DFT results

Crystal; System; Functional; Remark; Shortest adsorbate-to-substrate H–Rh bond distance [Å]
atomic H adsorbed on Rh(111) precovered with 6.0 CH3 per nm²; 1.01 nm² cell; rev-vdW-DF2; the search may have missed a lower arrangement of the layer; 1.84